Calculated properties

We ran DFT (r2SCAN) on orthorhombic AlCa2F7 [Pnma] and found that its electron effective mass along [100] is 0.59 m_0, its electron effective mass along the c axis is 0.62 m_0 and its m_e* along b is 0.65 m_0.
We ran DFT (r2SCAN) on orthorhombic GaAu3La2 [Pmm2] and found that its formation energy from the elements is -0.90 eV atom⁻¹.
We ran r²SCAN+rVV10 on monoclinic PmTlGeS4 [P21/m] and found that its n-type DOS effective mass is 0.80 m_0, its 300 K effective density of conduction-band states N_C is 1.8e+19 cm⁻³, its CB1–CB2 separation is 0.44 eV, its hole mass is 1.1 m_0, its valence band DOS mass is 1.7 m_0 and its effective DOS N_v (T = 300 K) is 5.8e+19 cm⁻³.
When Na6MgBr6Cl2 [Fm-3m] is calculated with r²SCAN+rVV10, the Br quadrupolar asymmetry parameter η_Q is 0.00, the modulus of the bromine nuclear quadrupole coupling e²Qq/h is 40.6 MHz, the frequency of the uppermost Br NQR line is 20.3 MHz and the main component V_zz of the EFG tensor at Cl is 0.00 ×10²¹ V/m².
When monoclinic MgH2Cl2 [C2/m] is calculated with r²SCAN+rVV10, the main component V_zz of the EFG tensor at Mg is 0.24 ×10²¹ V/m², the Mg quadrupolar asymmetry parameter η_Q is 0.03, the modulus of the magnesium nuclear quadrupole coupling e²Qq/h is 1.15 MHz, the frequency of the uppermost Mg NQR line is 0.346 MHz, the main component V_zz of the EFG tensor at H is 3.26 ×10²¹ V/m² and the H quadrupolar asymmetry parameter η_Q is 0.00.
We ran DFT (r2SCAN) on MoIrGa [I4mm] and found that its position of the reflectivity dip is 540 nm and its R at the reflectance dip is 52 %.
We ran hybrid DFT (HSE06) on Na2Pt(OH)6 [P-3] and found that its calculated E_g^dir is 4.51 eV, its calculated band gap with SOC is 4.48 eV and its calculated smallest direct gap including spin–orbit coupling (SOC) is 4.51 eV.
When C13H10Br2N2O [C2/c] is calculated with r²SCAN+rVV10, the E_hull is 281 meV/atom, the E_coh per atom is 5.05 eV atom⁻¹ and the crystal density is 2.02 g/cm3.
We ran DFT (r2SCAN) on tetragonal SnMgLa2 [P4/mmm] and found that its color coordinate L* is 78, its a* is 1, its CIELAB b* is 1 and its C* (CIELAB color) is 1.
When monoclinic La8Ge3Sb3 [C2] is calculated with r²SCAN+rVV10, the n(Ge 4p) per atom summed over filled states is 3.0, the centroid of the occupied Ge 4p PDOS (E_F = 0) is -1.59 eV, the n(Sb 5s) per atom summed over filled states is 1.5, the centroid of the occupied Sb 5s PDOS (E_F = 0) is -9.31 eV, the n(Sb 5p) per atom summed over filled states is 3.6 and the centroid of the occupied Sb 5p PDOS (E_F = 0) is -2.59 eV.
We ran r²SCAN+rVV10 on rhombohedral NpY3Tl3S8 [R-3m] and found that its energy offset ΔE to the next same-spin valence band is 0.22 eV.
We ran DFT (r2SCAN) on PbYAgS3 [C2/m] and found that its n(S 3p) per atom summed over filled states is 4.8 and its occupied S 3p band centre relative to the VBM is -2.66 eV.
We ran DFT (r2SCAN) on monoclinic Al3Au7La2 [P2/m] and found that its shear elastic modulus is 40.1 GPa, its Young's modulus is 108 GPa, its Poisson ratio is 0.34, its crystal density is 11.9 g/cm3, its B is 113 GPa and its universal anisotropy is 0.10.
We ran r²SCAN+rVV10 on tetragonal BeHgTe2 [I-42d] and found that its n-type DOS effective mass is 1.0 m_0, its 300 K effective density of conduction-band states N_C is 2.7e+19 cm⁻³, its CB1–CB2 separation is 0.00 eV, its hole mass is 0.50 m_0, its valence band DOS mass is 0.72 m_0 and its effective DOS N_v (T = 300 K) is 1.5e+19 cm⁻³.
When triclinic C15H10ClNO [P-1] is calculated with r²SCAN+rVV10, the energy separation between the two highest valence bands is 0.07 eV.
We ran DFT (r2SCAN) on orthorhombic In2AuSr [Cmcm] and found that its interband imaginary permittivity ε″ at 0.5 eV is 34, its interband imaginary permittivity ε″ at 0.75 eV is 46, its interband imaginary permittivity ε″ at 1 eV is 34, its interband imaginary permittivity ε″ at 1.25 eV is 27, its interband imaginary permittivity ε″ at 1.5 eV is 23 and its interband imaginary permittivity ε″ at 2 eV is 19.
We ran DFT (r2SCAN) on tetragonal Al4Zn3Ba [P4/mmm] and found that its mean Ba Bader volume is 25.4 Å3, its mean Zn Bader volume is 23.9 Å3 and its mean Al Bader volume is 16.1 Å3.
We ran r²SCAN+rVV10 on trigonal ordered Cd0.2Zn0.8Te [P3m1] and found that its shear elastic modulus is 21.3 GPa, its Young's modulus is 55.9 GPa, its Poisson ratio is 0.31, its crystal density is 5.73 g/cm3, its B is 49.3 GPa and its universal anisotropy is 0.31.
We ran DFT (r2SCAN) on rhombohedral MoLa6O12 [R-3] and found that its mean Bader charge on lanthanum atoms is 2.13 e, its mean Bader charge on molybdenum atoms is 2.87 e and its mean Bader charge on oxygen atoms is -1.31 e.
We ran r²SCAN+rVV10 on monoclinic Na2Y(CO3)2(OH) [C2/c] and found that its B is 51.2 GPa.
We ran DFT (r2SCAN) on monoclinic TlPHS3 [C2/m] and found that its n(S 3p) per atom summed over filled states is 4.5 and its occupied S 3p band centre relative to the VBM is -2.41 eV.
We ran DFT (r2SCAN) on monoclinic PdAg2SrF6 [P21/c] and found that its slope of E_g versus pressure is -37.9 meV/GPa, its calculated band-gap deformation potential dE_g/d ln V is 1.71 eV, its calculated direct band gap deformation potential ∂E_g,dir/∂ln V is 1.62 eV and its B is 45.2 GPa.
We ran hybrid DFT (HSE06) on tetragonal Bi2Ca2Sr2Se [I4/mmm] and found that its calculated band-gap energy is 0.95 eV.
We ran DFT (r2SCAN) on orthorhombic AlSr4Ge3 [Pmm2] and found that its bulk elastic modulus is 40 GPa.